First-principles data

## slab model of the tetragonal ZrO$_{2}$ (101) surface (P42/nmc, free-standing, 6 cation layers), indexed on a 3.6 × 3.6 × 5.2 Å cell, bare, doped with 1 Al for Zr and 1 interstitial H per 45 Å² cell, dopants in the outermost cation layer
r2SCAN+rVV10 results
remark: this method missed its lab check; the doped film is only metastable with the dopants in the middle
E(Al in the given layer) − E(Al at the film center): -1.584 eV per Al

## a free-standing (001) film of 6 cation layers cut from polar orthorhombic (Pca21) HfO2, polar axis c, 1×2 cell, with 2 × (OH⁻ added on the positive face and H⁺ added on the negative face), doped with 1 Al for Hf and 1 F for O per 52 Å² cell, dopants in the outermost cation layer at the polarization's negative face
LDA on r2SCAN+rVV10 geometries results
remark: the same calculation in r2SCAN+rVV10 missed its lab check
E(Al in the given layer) − E(Al at the film center): -1.619 eV per Al